Simulation summary

trigonal Cu2Y7P3S5 (space group P3m1), (10-15) slab | DFT-r2SCAN | surface energy: 0.73 J/m²
rhombohedral HgMg4S5 (space group R3m), (11-20) slab | DFT-r2SCAN | surface energy: 0.57 J/m²
Pd3S2 (space group R32), (10-11) surface | DFT-r2SCAN | surface energy: 0.61 J/m²
rhombohedral NbAgO3 (space group R-3), (10-17) slab | DFT-r2SCAN | surface energy: 0.50 J/m²
tetragonal FeRe2Mo4Ta3 (space group P4/mmm), (103) slab | DFT-r2SCAN | surface energy: 3.29 J/m²
rhombohedral Cd7Sr6K2Ge39 (space group R3), (10-11) slab | r2SCAN+rVV10 (remark: may be polar) | surface energy: 0.77 J/m²
tetragonal PtNi2Co (space group P4/mmm), (101) slab | DFT-r2SCAN | surface energy: 2.28 J/m²
trigonal TaAu2CuTe4 (space group P3_1), (20-21) slab | DFT-r2SCAN (remark: may be polar) | surface energy: 0.42 J/m²